Calculated properties

the reaction C2H4* → CH2CH* + H* on Mo(321)
functional: harmonic transition-state theory on optB88-vdW//rev-vdW-DF2
remark: the same calculation in rev-vdW-DF2 missed its lab check on barriers
log10 of the forward rate coefficient in s⁻¹ at 200 °C: 8.1
log10 of the forward rate coefficient in s⁻¹ at 300 °C: 9.1
log10 of the forward rate coefficient in s⁻¹ at 400 °C: 9.8
300 °C reverse rate constant per site at unit coverages, log10(k/s⁻¹): 3.7
common logarithm of the reaction probability per molecule striking the surface from the gas at 300 °C: 0.0

bond scission of adsorbed CH₂CHCCH₂ that gives CH₂CCHCH* and H* on iridium (111)
functional: harmonic transition-state theory on rev-vdW-DF2
remark: this method missed its lab check on barriers
log10 of the forward rate coefficient in s⁻¹ at 200 °C: 7.4
log10 of the forward rate coefficient in s⁻¹ at 300 °C: 8.4
log10 of the forward rate coefficient in s⁻¹ at 400 °C: 9.1
300 °C reverse rate constant per site at unit coverages, log10(k/s⁻¹): 7.5

CH₃CCHCCH₃* → CH₃CCHCCH₂* + H* on the Al-terminated θ-CuAl₂(001) surface
functional: harmonic transition-state theory on r2SCAN+rVV10//rev-vdW-DF2
remark: the same calculation in rev-vdW-DF2 missed its lab check on barriers
log10 of the forward rate coefficient in s⁻¹ at 200 °C: 2.4
log10 of the forward rate coefficient in s⁻¹ at 300 °C: 4.2
log10 of the forward rate coefficient in s⁻¹ at 400 °C: 5.5
300 °C reverse rate constant per site at unit coverages, log10(k/s⁻¹): 4.5

the reaction NHN* → N2* + H* on N-terminated ε-TaN(10-11)
functional: harmonic transition-state theory on optB88-vdW//rev-vdW-DF2
remark: the same calculation in rev-vdW-DF2 missed its lab check on barriers
log10 of the forward rate coefficient in s⁻¹ at 200 °C: -0.3
log10 of the forward rate coefficient in s⁻¹ at 300 °C: 2.0
log10 of the forward rate coefficient in s⁻¹ at 400 °C: 3.7
300 °C reverse rate constant per site at unit coverages, log10(k/s⁻¹): -2.2

bond scission of adsorbed RhCl(CO)₂ that gives Rh(CO)₂* and Cl* on rhodium (111)
functional: harmonic transition-state theory on optB88-vdW//rev-vdW-DF2
remark: the same calculation in rev-vdW-DF2 missed its lab check on barriers
log10 of the forward rate coefficient in s⁻¹ at 200 °C: 10.1
log10 of the forward rate coefficient in s⁻¹ at 300 °C: 10.5
log10 of the forward rate coefficient in s⁻¹ at 400 °C: 10.8
300 °C reverse rate constant per site at unit coverages, log10(k/s⁻¹): 9.7
common logarithm of the reaction probability per molecule striking the surface from the gas at 300 °C: 0.0

the reaction AlH2(N(CH3)2)* → AlH(N(CH3)2)* + H* on Al-terminated γ-TiAl(110)
functional: harmonic transition-state theory on optB88-vdW//rev-vdW-DF2
remark: the same calculation in rev-vdW-DF2 missed its lab check on barriers; the saddle is mainly another motion than the bond's breaking
log10 of the forward rate coefficient in s⁻¹ at 200 °C: 11.2
log10 of the forward rate coefficient in s⁻¹ at 300 °C: 11.5
log10 of the forward rate coefficient in s⁻¹ at 400 °C: 11.7
300 °C reverse rate constant per site at unit coverages, log10(k/s⁻¹): 7.5
common logarithm of the reaction probability per molecule striking the surface from the gas at 300 °C: 0.0

surface reaction AlH(Me-amd)(ads) → AlH(ads) + Me-amd(ads) on Al/Ni-terminated NiAl(110), Me-amd: N,N'-dimethylacetamidinate
functional: harmonic transition-state theory on r2SCAN+rVV10//rev-vdW-DF2
remark: the same calculation in rev-vdW-DF2 missed its lab check on barriers; the saddle has no imaginary mode on a rigid slab
log10 of the forward rate coefficient in s⁻¹ at 200 °C: -5.4
log10 of the forward rate coefficient in s⁻¹ at 300 °C: -2.8
log10 of the forward rate coefficient in s⁻¹ at 400 °C: -0.9
300 °C reverse rate constant per site at unit coverages, log10(k/s⁻¹): 5.6

MoSi₂(110) surface step MoOCl₂(a) → MoOCl(a) + Cl(a) (tetragonal phase, Mo/Si-terminated)
functional: harmonic transition-state theory on r2SCAN+rVV10//rev-vdW-DF2
remark: the same calculation in rev-vdW-DF2 missed its lab check on barriers; the saddle has no imaginary mode on a rigid slab
log10 of the forward rate coefficient in s⁻¹ at 200 °C: 10.9
log10 of the forward rate coefficient in s⁻¹ at 300 °C: 11.3
log10 of the forward rate coefficient in s⁻¹ at 400 °C: 11.6
300 °C reverse rate constant per site at unit coverages, log10(k/s⁻¹): 10.8

bond scission of adsorbed SiCl(CH₃)₃ that gives Si(CH₃)₃* and Cl* on tungsten (110)
functional: harmonic transition-state theory on rev-vdW-DF2
remark: this method missed its lab check on barriers
log10 of the forward rate coefficient in s⁻¹ at 200 °C: 7.6
log10 of the forward rate coefficient in s⁻¹ at 300 °C: 8.4
log10 of the forward rate coefficient in s⁻¹ at 400 °C: 9.0
300 °C reverse rate constant per site at unit coverages, log10(k/s⁻¹): -3.3
common logarithm of the reaction probability per molecule striking the surface from the gas at 300 °C: -2.0

the reaction CH2CCHCH* → CHCHCCH* + H* on Ru(10-15)
functional: harmonic transition-state theory on rev-vdW-DF2
remark: this method missed its lab check on barriers
log10 of the forward rate coefficient in s⁻¹ at 200 °C: 8.9
log10 of the forward rate coefficient in s⁻¹ at 300 °C: 9.6
log10 of the forward rate coefficient in s⁻¹ at 400 °C: 10.1
300 °C reverse rate constant per site at unit coverages, log10(k/s⁻¹): 5.7

the reaction MoO2(NH2)* → MoO2(NH)* + H* on Mo/N-terminated β-Mo2N(001)
functional: harmonic transition-state theory on r2SCAN+rVV10//rev-vdW-DF2
remark: the same calculation in rev-vdW-DF2 missed its lab check on barriers
log10 of the forward rate coefficient in s⁻¹ at 200 °C: 0.9
log10 of the forward rate coefficient in s⁻¹ at 300 °C: 3.1
log10 of the forward rate coefficient in s⁻¹ at 400 °C: 4.7
300 °C reverse rate constant per site at unit coverages, log10(k/s⁻¹): 2.3

SiH₂Cl₂(a) → SiH₂Cl(a) + Cl(a) on the Si-terminated (10-12) face of NbSi₂
functional: harmonic transition-state theory on rev-vdW-DF2
remark: this method missed its lab check on barriers
log10 of the forward rate coefficient in s⁻¹ at 200 °C: 10.3
log10 of the forward rate coefficient in s⁻¹ at 300 °C: 10.7
log10 of the forward rate coefficient in s⁻¹ at 400 °C: 10.9
300 °C reverse rate constant per site at unit coverages, log10(k/s⁻¹): 4.8
common logarithm of the reaction probability per molecule striking the surface from the gas at 300 °C: 0.0

splitting of surface-bound SiH into adsorbed hydrogen and silicon atoms on Si-terminated tetragonal WSi₂(112)
functional: harmonic transition-state theory on RPBE//rev-vdW-DF2
log10 of the forward rate coefficient in s⁻¹ at 200 °C: 10.4
log10 of the forward rate coefficient in s⁻¹ at 300 °C: 10.9
log10 of the forward rate coefficient in s⁻¹ at 400 °C: 11.2
300 °C reverse rate constant per site at unit coverages, log10(k/s⁻¹): 6.3

decomposition CHCHCHCHCH* → CHCHCCHCH* + H* over Ni-terminated δ-Ni₂Si(100), indexed with b < a < c
functional: harmonic transition-state theory on r2SCAN+rVV10//rev-vdW-DF2
remark: the same calculation in rev-vdW-DF2 missed its lab check on barriers
log10 of the forward rate coefficient in s⁻¹ at 200 °C: 6.9
log10 of the forward rate coefficient in s⁻¹ at 300 °C: 8.0
log10 of the forward rate coefficient in s⁻¹ at 400 °C: 8.8
300 °C reverse rate constant per site at unit coverages, log10(k/s⁻¹): 4.8

CH₃Br_ad → CH₃_ad + Br_ad on TiSi₂(021) (C49 phase, Si termination, axes b > c > a)
functional: harmonic transition-state theory on rev-vdW-DF2
remark: this method missed its lab check on barriers
log10 of the forward rate coefficient in s⁻¹ at 200 °C: 7.7
log10 of the forward rate coefficient in s⁻¹ at 300 °C: 8.7
log10 of the forward rate coefficient in s⁻¹ at 400 °C: 9.3
300 °C reverse rate constant per site at unit coverages, log10(k/s⁻¹): -10.0
common logarithm of the reaction probability per molecule striking the surface from the gas at 300 °C: -3.5